DFT results

Compound & Case & Method & Remark & Result \\
\hline
CH$_{3}$OH* dissociation into CH$_{3}$O* + H* on the Ir(111) surface at an acac coverage of 3.1 nm⁻² & 1.61 nm² cell, acac: acetylacetonate & RPBE//rev-vdW-DF2 & the layer has a lower arrangement that the search missed; the layer rearranges into a higher form than its reference, and a lower one may exist; the search may have missed a lower arrangement of the layer & activation energy (E$_{a}$) relative to the adsorbed reactant state 1.41 eV; transition-state level on the energy profile, with the gas-phase reactant as zero 1.48 eV \\
loss of one H atom from adsorbed BH$_{3}$ to the Ru(0001) surface, leaving BH$_{2}$* and H*, at an oxygen precoverage of 11.8 atoms per nm² & slab cell with a surface area of 1.02 nm² & r2SCAN+rVV10//rev-vdW-DF2 & the same calculation in rev-vdW-DF2 missed its lab check on clean surfaces' barriers & activation energy (E$_{a}$) relative to the adsorbed reactant state 0.14 eV; activation barrier for the back reaction starting from separately adsorbed products 0.19 eV; transition-state energy relative to that on the clean surface, both referenced to the gas phase 1.43 eV \\